Within PBE, a Cu substitutional on Pb in ScPb2TaO6 (Amm2, no. 38) (1 in every 8 substituted) (remark: doubtful: it includes the strain energy of another functional's geometry) is found to have a substitutional energy of 2.38 eV. An atomically thin sheet of Sn2S3Se (Cm, no. 8) (layer count 2) was studied in PBE+D3(BJ), where its mean nearest-neighbour (NN) spacing equals 2.604 Å, its thickness between the outermost atoms equals 9.004 Å and its mean spacing of neighbouring layers equals 5.890 Å. Within SevenNet-0 (machine-learned potential), a neutral Mo monovacancy in MoGeSi (I4mm, no. 107) (27-atom cell, chemical potentials of the pure elements) is found to have a ΔE_f of 1.93 eV. The (010) surface of Sc3In2N5 (Immm) (4.5 Å film) was studied in PET-MAD-S 1.6 (machine-learned potential), where its γ_surf equals 1.13 J/m2.